Calculated properties

cubic RhSbSe [No. 198], oxygen on the selenium site, at the chemical potential limit most favorable to the defect / r2SCAN with HSE06 band edges / E_form (EF at midgap) 1.24 eV
rhombohedral ordered Cd0.8Zn0.2S [No. 160], aluminum on the zinc site, at the chemical potential limit most favorable to the defect / r2SCAN with HSE06 band edges / E_form (EF at midgap) -0.57 eV
gudmundite (FeSbS), vacant sulfur site, at the chemical potential limit most favorable to the defect / r2SCAN with HSE06 band edges / E_form (EF at midgap) 2.48 eV
hexagonal AcCl3 [No. 176], oxygen on the chlorine site, at the chemical potential limit most favorable to the defect / r2SCAN+rVV10 with HSE06 band edges / E_form (EF at midgap) 0.46 eV
rhombohedral InBr3 [No. 148], vacant bromine site, at the chemical potential limit most favorable to the defect / r2SCAN+rVV10 with HSE06 band edges / E_form (EF at midgap) 0.40 eV
orthorhombic GaLa3O6 [No. 36], nitrogen on the oxygen site, 4a site, fractional coordinates 0, 0.45, 0.7, growth limit where the defect forms most readily / r2SCAN with HSE06 band edges / E_form (EF at midgap) 1.86 eV
triclinic Na2KP3O9 [No. 2], magnesium on the sodium site, 2i site, fractional coordinates 0.23, 0.93, 0.83, growth regime where this defect forms most readily / r2SCAN with HSE06 band edges (remark: further charges may be stable) / E_form (EF at midgap) 0.40 eV
cubic BeZn3Se4 [No. 215], aluminum on the zinc site, at the chemical potential limit most favorable to the defect / r2SCAN with HSE06 band edges (remark: further charges may be stable) / E_form (EF at midgap) -0.05 eV
Ca4LaO(BO3)3 [Cm], Ca vacancy, site 4b at 0.13 0.32 0.34, in the growth that favours it most / r2SCAN with HSE06 band edges (remark: further charges may be stable) / E_form (EF at midgap) 0.56 eV
CaWO4 [I41/a], interstitial W, in the growth that favours it most / r2SCAN with HSE06 band edges (remark: further charges may be stable) / E_form (EF at midgap) 2.66 eV
triclinic ZnBaP2O7 [No. 2], fluorine on the oxygen site, 2i site, fractional coordinates 0.3, 0.65, 0.43, growth regime where this defect forms most readily / r2SCAN with HSE06 band edges / E_form (EF at midgap) 0.58 eV
normal spinel Al2MgO4, vacant magnesium site, at the chemical potential limit most favorable to the defect / r2SCAN with HSE06 band edges / E_form (EF at midgap) 1.82 eV